LiBaSrO6At (F-43m) by PET-MAD-S 1.6 (machine-learned potential) → Voigt–Reuss–Hill shear modulus 63.63 GPa, isotropic Young's modulus in the Voigt–Reuss–Hill (VRH) scheme 153.3 GPa, second-order elastic constant C<sub>11</sub> 148.9 GPa, second-order elastic constant C<sub>12</sub> 55.13 GPa, second-order elastic constant C<sub>44</sub> 78.05 GPa, VRH Poisson's ratio 0.204